crystal, case, method, remark, Ea from the adsorbed reactant [eV]
reaction Ru(C6H6)(chd)* → Ru(cyclo[CH2CHCHCHCHCH])(C6H6)* + H* on Ru(0001) precovered with 7.5 NH per nm², "1.59 nm² cell, chd: 1,3-cyclohexadiene", rev-vdW-DF2, this method missed its lab check on clean surfaces' barriers, 0.88